First-principles data

Within r2SCAN, Na3Nb2BiO9 [P-3m1] is found to have a formation energy of -2.18 eV/atom.

Within r2SCAN, ordered Mg2In0.5Ga0.5SbN4 [Pm] is found to have a lattice constant a of 5.408 Å, a lattice constant b of 6.697 Å, a lattice constant c of 5.911 Å, a density of 4.944 g/cm³, a mean distance to the nearest neighbour of 2.014 Å and a β of the conventional cell of 90.05 °.

InAl2As2Bi [Pm] was studied in SevenNet-0+D3(BJ) (machine-learned potential), where its formation energy equals -0.16 eV/atom.

Ba2CaS3 [P-3m1] was studied in PBEsol on HSE06 bands + spin-orbit coupling, where its electron mobility at 300 K (mean over directions) equals 44.54 cm²/(V s), its electron mobility at 300 K (in the basal plane) equals 45.06 cm²/(V s) and its electron mobility at 300 K (along c) equals 43.49 cm²/(V s).

Within LDA, MgZnSeS [P1] is found to have a formation energy of -1.00 eV/atom.

Within HSE06, Zn2Cd4SeTe5 [P3m1] (-1.5% biaxial strain in the (0001) plane) is found to have a lattice constant a of 4.423 Å, a lattice constant c of 22.30 Å, a density of 5.703 g/cm³, a mean distance to the nearest neighbour of 2.688 Å, a shortest distance from Cd to its first shell of neighbours of 2.688 Å and a longest distance from Cd to its first shell of neighbours of 2.832 Å.

ZnSc2SeTe3 [P1] was studied in r2SCAN (remark: without LO-TO splitting), where its highest zone-center phonon frequency equals 273 cm-1.

PtSi2 [Cmce] was studied in r2SCAN, where its density of states within about 0.4 eV of the Fermi level equals 0.272 states/eV per atom.